[HSE06 hybrid DFT] ferroelectric orthorhombic hafnium(IV) oxide, point defect Ce_Hf (remark: not checked against measurements): full width at half maximum of the emission band at 300 K for hole capture at charge -1 = 0.68 eV
[DD-RSH-CAM] sinoite (disilicon dinitride oxide), point defect P_O (remark: this method missed its lab check on levels): emission linewidth at 300 K for electron capture by the 0 charge state = 0.67 eV
[HSE06 hybrid DFT] YAG (yttrium aluminium garnet) in Ia-3d, point defect Ni_Al, Wyckoff 16a site, 6-fold coordinated by O, mean neighbour distance 1.92 Å (remark: this method missed its lab check on levels): emission linewidth at 300 K for electron capture by the 0 charge state = 0.83 eV
[DD-RSH-CAM] 2H-tungsten(IV) sulfide, point defect Ru_i (remark: a lower state may be missing; this method missed its lab check on levels): emission linewidth at 300 K for electron capture by the +1 charge state = 0.21 eV
[DD-RSH-CAM] zinc-blende aluminum monophosphide in F-43m, point defect Mo_Al: full width at half maximum of the emission band at 300 K for hole capture at charge 0 = 0.32 eV
[HSE06 hybrid DFT] ZrO2 in P42/nmc, vanadium (V, which isn't a vacancy) on Zr's site (remark: a charge may not be stable; this method missed its lab check on levels): full width at half maximum of the emission band at 300 K for hole capture at charge -1 = 0.75 eV
[HSE06 hybrid DFT] elemental silicon-I, point defect Cu_Si (remark: this method missed its lab check on levels): emission linewidth at 300 K for electron capture by the 0 charge state = 0.26 eV
[DD-RSH-CAM] wurtzite aluminium nitride in P63mc, point defect Si_N (remark: this method missed its lab check on levels): emission linewidth at 300 K for electron capture by the 0 charge state = 0.59 eV
[HSE06 hybrid DFT] alpha-quartz silicon(IV) oxide in P3221, vanadium-for-silicon substitution (remark: this method missed its lab check on levels): full width at half maximum of the emission band at 300 K for hole capture at charge -1 = 0.87 eV
[DD-RSH-CAM] InAl7N8 in Cm, Ta on Al's site, an ordered alloy, on the 4b site with 4 N neighbours at a mean 1.90 Å: full width at half maximum of the emission band at 300 K for hole capture at charge +1 = 0.66 eV
[HSE06 hybrid DFT] zinc-blende gallium monoarsenide, point defect Sb_Ga: full width at half maximum of the emission band at 300 K for hole capture at charge +1 = 0.29 eV
[HSE06 hybrid DFT] CuAu-ordered Ga0.5Al0.5As in P-4m2, point defect Au_Ga, ordered phase of the alloy: full width at half maximum of the emission band at 300 K for hole capture at charge -2 = 0.19 eV
[DD-RSH-CAM] ordered Ga0.125Al0.875N in Cm, point defect Fe_i, ordered phase of the alloy (remark: a lower state may be missing; this method missed its lab check on levels): full width at half maximum of the emission band at 300 K for hole capture at charge +1 = 0.65 eV
[HSE06 hybrid DFT] sapphire (aluminum(III) oxide), point defect Ca_Al (remark: a lower state may be missing; a charge may not be stable; not checked against measurements): emission linewidth at 300 K for electron capture by the 0 charge state = 0.92 eV
[DD-RSH-CAM] bixbyite diindium trioxide in Ia-3, point defect Mo_In, Wyckoff position 24d, coordinated by 6 O at an average distance of 2.19 Å (remark: a lower state may be missing): full width at half maximum of the emission band at 300 K for hole capture at charge +2 = 0.69 eV
[DD-RSH-CAM] IGZO in R3m, point defect Ti_Zn (remark: this method missed its lab check on levels): full width at half maximum of the emission band at 300 K for hole capture at charge +1 = 0.79 eV
[DD-RSH-CAM] zinc-blende carborundum, point defect Mo_i (remark: a lower state may be missing; this method missed its lab check on levels): emission linewidth at 300 K for electron capture by the +2 charge state = 0.54 eV
[DD-RSH-CAM] β-gallium sesquioxide, point defect Rh_Ga, Wyckoff letter i, multiplicity 4, bonded to 6 O, mean bond length 2.00 Å: emission linewidth at 300 K for electron capture by the +1 charge state = 0.65 eV
[DD-RSH-CAM] ferroelectric LiTaO3 in R3c, Ti on Li's site (remark: this method missed its lab check on levels): full width at half maximum of the emission band at 300 K for hole capture at charge +2 = 0.80 eV
[DD-RSH-CAM] magnesium monoxide in Fm-3m, point defect Rh_Mg: full width at half maximum of the emission band at 300 K for hole capture at charge 0 = 0.87 eV
[DD-RSH-CAM] h-boron nitride in P63/mmc, point defect P_i (remark: a lower state may be missing; this method missed its lab check on levels): full width at half maximum of the emission band at 300 K for hole capture at charge -1 = 0.68 eV
[DD-RSH-CAM] rutile TiO2 in P42/mnm, Br on O's site (remark: this method missed its lab check on levels): full width at half maximum of the emission band at 300 K for hole capture at charge 0 = 0.69 eV
[DD-RSH-CAM] wurtzite zinc monoxide, point defect Ru_i (remark: a lower state may be missing; this method missed its lab check on levels): emission linewidth at 300 K for electron capture by the +3 charge state = 0.63 eV
[HSE06 hybrid DFT] 3R-moly disulfide, point defect Ru_i (remark: a lower state may be missing; a charge may not be stable; this method missed its lab check on levels): emission linewidth at 300 K for electron capture by the +1 charge state = 0.17 eV
[DD-RSH-CAM] hexagonal lanthanum sesquioxide, point defect Se_O, lattice site of multiplicity 1 and Wyckoff letter a, bonded to 6 La and 6 O, bond lengths averaging 2.94 Å (remark: not converged with the cell's size): full width at half maximum of the emission band at 300 K for hole capture at charge -1 = 0.62 eV
[HSE06 hybrid DFT] ordered Ge0.25Si0.75 in P-4m2, point defect Pt_Si, chemically ordered alloy, 1c position with a first shell of 4 Si at a mean radius of 2.36 Å (remark: this method missed its lab check on levels): full width at half maximum of the emission band at 300 K for hole capture at charge -1 = 0.21 eV
[HSE06 hybrid DFT] magnesium aluminium oxide spinel, point defect Mo_Al: emission linewidth at 300 K for electron capture by the +1 charge state = 0.77 eV
[HSE06 hybrid DFT] Pb2ZrTiO6 in R3m, interstitial Ru (remark: a lower state may be missing; this method missed its lab check on levels): full width at half maximum of the emission band at 300 K for hole capture at charge +1 = 0.48 eV
[HSE06 hybrid DFT] CaF2 in Fm-3m, P on F's site: emission linewidth at 300 K for electron capture by the +2 charge state = 1.09 eV
[HSE06 hybrid DFT] tetragonal rutile tin(IV) oxide, point defect Ru_Sn: emission linewidth at 300 K for electron capture by the +1 charge state = 0.56 eV
[DD-RSH-CAM] ordered Hf0.5Zr0.5O2 in P21, point defect N_O, ordered alloy, lattice site 2a, coordination shell Zr ×2, Hf ×1, O ×1 at avg. 2.21 Å (remark: this method missed its lab check on levels): emission linewidth at 300 K for electron capture by the 0 charge state = 0.70 eV
[DD-RSH-CAM] tetragonal barium metatitanate, point defect Nb_Ti (remark: the perfect host is probably unstable at 0 K; this method missed its lab check on levels): full width at half maximum of the emission band at 300 K for hole capture at charge 0 = 0.75 eV